First-principles data

At the HSE06 level, CeBiMg2Mo6O24 (P21) shows a calculated band gap of 0.9 eV.

At the HSE06 level, orthorhombic rubidium lead bromide (RbPbBr₃) (Cmcm) shows a calculated band gap of 3.5 eV.

According to r2SCAN, orthorhombic PrOs₂B₂ (Fddd) (remark: 4f levels left out) has a calculated band gap of 0.0 eV.

According to HSE06, triclinic KCa₂Ta₃O₁₀ (P-1) has a calculated band gap of 4.3 eV.

At the r2SCAN level, tetragonal Zr₄TiZnSb₂ (I4/mcm) shows a calculated band gap of 0.0 eV.

At the r²SCAN+U level, monoclinic Ca₄V₂O₉ (P2₁/c) shows a calculated band gap of 3.2 eV.

According to r²SCAN+rVV10, tetragonal La₂MgO₂Se₂ (P4₂/nmc) has a calculated band gap of 3.0 eV.

According to evGW0, Sr2AlVO6 (Fm-3m) has a calculated band gap of 3.1 eV.